r2SCAN+U predicts that TlFeMo2O8 in Pnma has a largest atomic magnetic moment of 4.03 Bohr magnetons, a saturation magnetization of 0.00 T and a ferromagnetic stabilization energy relative to the lowest competing magnetic order of -3 meV per magnetic atom.
r2SCAN+U+rVV10 gives CuMnCl3 in C2/m a largest atomic magnetic moment of 4.48 Bohr magnetons, a saturation magnetization of 0.00 T and a ferromagnetic stabilization energy relative to the lowest competing magnetic order of -1 meV per magnetic atom.
DFT (r2SCAN) gives BaSrHfNbO6 in F-43m (remark: the magnetic order is undecided) a largest atomic magnetic moment of 0.17 Bohr magnetons, a saturation magnetization of 0.00 T, a spin polarization ratio at the Fermi energy (absolute value) of 0.00 % and a ferromagnetic stabilization energy relative to the lowest competing magnetic order of -3 meV per magnetic atom.
DFT (r2SCAN) gives hexagonal nickel(II) telluride (remark: the magnetic order is undecided) a largest atomic magnetic moment of 0.46 Bohr magnetons, a saturation magnetization of 0.00 T, a spin polarization ratio at the Fermi energy (absolute value) of 0.00 % and a ferromagnetic stabilization energy relative to the lowest competing magnetic order of -2.5 meV per magnetic atom.
r2SCAN+U gives Ni2GaSbO6 in R3 a largest atomic magnetic moment of 1.68 Bohr magnetons, a saturation magnetization of 0.00 T and a ferromagnetic stabilization energy relative to the lowest competing magnetic order of -10 meV per magnetic atom.
hybrid DFT (HSE06) predicts that VO2 (vanadium dioxide) in C2 (remark: the magnetic order is undecided) has a largest atomic magnetic moment of 0.76 Bohr magnetons, a saturation magnetization of 0.34 T and a ferromagnetic stabilization energy relative to the lowest competing magnetic order of 1 meV per magnetic atom.
DFT (r2SCAN) predicts that CeIrSi3 in I4mm has a largest atomic magnetic moment of 0.82 Bohr magnetons, a saturation magnetization of 0.00 T, a spin polarization ratio at the Fermi energy (absolute value) of 0.00 % and a ferromagnetic stabilization energy relative to the lowest competing magnetic order of -8 meV per magnetic atom.
DFT (r2SCAN) predicts that LiMn3O6 in C2/c has a largest atomic magnetic moment of 3.25 Bohr magnetons, a saturation magnetization of 0.00 T and a ferromagnetic stabilization energy relative to the lowest competing magnetic order of -27 meV per magnetic atom.
DFT (r2SCAN) gives ThFe2Al10 in Cmcm a largest atomic magnetic moment of 1.03 Bohr magnetons, a saturation magnetization of 0.00 T, a spin polarization ratio at the Fermi energy (absolute value) of 0.00 % and a ferromagnetic stabilization energy relative to the lowest competing magnetic order of -10 meV per magnetic atom.
DFT (r2SCAN) gives K3Ca(BO3)2 in C2/m a largest atomic magnetic moment of 0.12 Bohr magnetons and a saturation magnetization of 0.07 T.
r2SCAN+U gives ludwigite-type Cu2FeO2(BO3) a largest atomic magnetic moment of 4.00 Bohr magnetons, a saturation magnetization of 0.00 T and a ferromagnetic stabilization energy relative to the lowest competing magnetic order of -40 meV per magnetic atom.
DFT (r2SCAN) gives Y4N3 in R-3m a largest atomic magnetic moment of 0.08 Bohr magnetons, a saturation magnetization of 0.00 T and a spin polarization ratio at the Fermi energy (absolute value) of 0.00 %.
r2SCAN+U gives GdCuO2 in R-3m a largest atomic magnetic moment of 6.86 Bohr magnetons, a saturation magnetization of 0.00 T and a ferromagnetic stabilization energy relative to the lowest competing magnetic order of -4 meV per magnetic atom.
DFT (r2SCAN) predicts that Bi2FeO6 in P4_2/mnm has a largest atomic magnetic moment of 3.72 Bohr magnetons, a saturation magnetization of 0.00 T, a spin polarization ratio at the Fermi energy (absolute value) of 0.00 % and a ferromagnetic stabilization energy relative to the lowest competing magnetic order of -9 meV per magnetic atom.
DFT (r2SCAN) gives Hf2Co6B in Fm-3m a largest atomic magnetic moment of 0.70 Bohr magnetons, a saturation magnetization of 0.32 T, a spin polarization ratio at the Fermi energy (absolute value) of 88 % and a ferromagnetic stabilization energy relative to the lowest competing magnetic order of 53 meV per magnetic atom.
DFT (r2SCAN) gives Ti2NbCo3 in Imma a largest atomic magnetic moment of 1.52 Bohr magnetons, a saturation magnetization of 0.53 T, a spin polarization ratio at the Fermi energy (absolute value) of 58 % and a ferromagnetic stabilization energy relative to the lowest competing magnetic order of 74 meV per magnetic atom.
r2SCAN+U predicts that Na2Ni3(PO4)2(OH)2 in C2/m has a largest atomic magnetic moment of 1.69 Bohr magnetons, a saturation magnetization of 0.00 T and a ferromagnetic stabilization energy relative to the lowest competing magnetic order of -3 meV per magnetic atom.
DFT (r2SCAN) gives La3AlGe3 in Imm2 (remark: the magnetic order is undecided) a largest atomic magnetic moment of 0.16 Bohr magnetons, a saturation magnetization of 0.06 T, a spin polarization ratio at the Fermi energy (absolute value) of 2 % and a ferromagnetic stabilization energy relative to the lowest competing magnetic order of 2 meV per magnetic atom.
DFT (r2SCAN) gives antiperovskite Ce3AlN (remark: the magnetic order is undecided) a largest atomic magnetic moment of 0.79 Bohr magnetons, a saturation magnetization of 0.00 T, a spin polarization ratio at the Fermi energy (absolute value) of 0.00 % and a ferromagnetic stabilization energy relative to the lowest competing magnetic order of 0.0 meV per magnetic atom.
DFT (r2SCAN) gives Sc2CoCuSn2 in P-4m2 a largest atomic magnetic moment of 1.58 Bohr magnetons, a saturation magnetization of 0.00 T, a spin polarization ratio at the Fermi energy (absolute value) of 0.00 % and a ferromagnetic stabilization energy relative to the lowest competing magnetic order of -21 meV per magnetic atom.
r2SCAN+rVV10 predicts that Mn4H7 in P6_3/mmc has a largest atomic magnetic moment of 3.74 Bohr magnetons, a saturation magnetization of 0.00 T and a ferromagnetic stabilization energy relative to the lowest competing magnetic order of -249 meV per magnetic atom.
DFT (r2SCAN) predicts that ScTi2Ga4 in I4/mmm has a largest atomic magnetic moment of 0.66 Bohr magnetons, a saturation magnetization of 0.00 T, a spin polarization ratio at the Fermi energy (absolute value) of 0.00 % and a ferromagnetic stabilization energy relative to the lowest competing magnetic order of -11 meV per magnetic atom.
r2SCAN+U predicts that KGdCuO3 in C2/m has a largest atomic magnetic moment of 6.86 Bohr magnetons, a saturation magnetization of 0.00 T and a ferromagnetic stabilization energy relative to the lowest competing magnetic order of -80 meV per magnetic atom.
DFT (r2SCAN) gives Mn3Pt5 in Cmmm a largest atomic magnetic moment of 4.04 Bohr magnetons, a saturation magnetization of 0.42 T, a spin polarization ratio at the Fermi energy (absolute value) of 18 % and a ferromagnetic stabilization energy relative to the lowest competing magnetic order of -132 meV per magnetic atom.